WMoSSe₃ (Pmc2₁), free-standing 2D crystal, 3 layers; DFT (LDA); theoretical band gap Eg 0.9 eV